Simulation summary

Q: What does TASK on r²SCAN geometries give for bulk SnO$_{2}$ (P42/mnm) in which I substitutes for 3.12 mol% of the O (dopant density 1.7×10²¹ cm⁻³) (periodic array of neutral dopants, at the undoped r2SCAN lattice, site symmetry m, no spin-orbit coupling) (remark: not checked against measurements; the host is distorted throughout the cell; another form is close in energy, and other methods may prefer it)?
A: The calculated mean energy of the I p level in the gap above the valence band edge is 0.49 eV, the calculated I p gap-state band bottom, measured from the valence-band maximum is 0.36 eV, the calculated E$_{top}$(I p gap level) − E$_{VBM}$ is 0.60 eV, the occupancy f of the I-p gap level is 100 % and the I-atom weight of the I p gap level is 31 %.